Calculated properties

A substitutional Ta impurity at the Ti site (Ta_Ti) in TiMoSTe₃ in P3m1, No. 156 (1 of 4 replaced) was studied in rVV10, where its ΔE_sub equals 1.0 eV. A substitutional As impurity at the W site (As_W) (5-fold site) in triclinic La₂W₂O₉ (1 of 4 replaced) was studied in r2SCAN+rVV10 (remark: doubtful: it includes the strain energy of another functional's geometry), where its ΔE_sub equals 5.4 eV. Within r2SCAN+rVV10, a substitutional Fe impurity at the Rh site (Fe_Rh) in Hf₃RhCu₂Al₃ in P31m, No. 157 (1 of 6 replaced) is found to have a ΔE_sub of 2.2 eV. A substitutional S impurity at the Te site (S_Te) (3-fold site) in In₃Te₄ in R-3m, No. 166 (1 of 16 replaced) was studied in rVV10, where its ΔE_sub equals -0.5 eV. Within SevenNet-0+D3(BJ) (machine-learned potential), a substitutional Ga impurity at the Cu site (Ga_Cu) in stannite Cu₂ZnSnSe₄ (1 of 10 replaced) is found to have a ΔE_sub of -0.5 eV. Ge substituting for Sb (site 5 of 7) in In4Al3Sb7 in Cm (1 in 21) was studied in PBEsol+D3(BJ) (remark: doubtful: it includes the strain energy of another functional's geometry), where its ΔE_sub equals 0.5 eV. A substitutional Hg impurity at the Au site (Hg_Au) (next to 2 In, 4 Mg and 3 Y) in Mg₂Y₃Au₃In in Cm, No. 8 (1 of 9 replaced) was studied in r2SCAN+SOC (remark: doubtful: it includes the strain energy of another functional's geometry), where its ΔE_sub equals 0.7 eV. A substitutional Ta impurity at the Sc site (Ta_Sc) in ScTiNi in Pnma, No. 62 (1 of 8 replaced) was studied in PBEsol, where its ΔE_sub equals 0.8 eV. As substituting for Se (next to 3 Zr) in Hf2ZrSe2Te4 in P3m1 (1 in 8) was studied in MS-B86bl (remark: doubtful: it includes the strain energy of another functional's geometry), where its ΔE_sub equals 1.5 eV. Cr substituting for Mo in Mo2Si in I4/mcm (1 in 16) was studied in r2SCAN, where its ΔE_sub equals 0.8 eV. Within HSE06, a substitutional Cu impurity at the Pd site (Cu_Pd) in Pd₃AuSn₂Sb₆ in R-3, No. 148 (1 of 6 replaced) is found to have a ΔE_sub of 1.6 eV. Within PET-OMat-S (machine-learned potential), Cr substituting for Zn in zinc-blende ZnS in F-43m (1 in 16) is found to have a ΔE_sub of 1.4 eV.